Calculated properties

orthorhombic InGaO₃ (indium gallium oxide) in #33 / PBE / mixing enthalpy with respect to Pbcn In₂O₃ and Pbcn Ga₂O₃: 3.932 meV per atom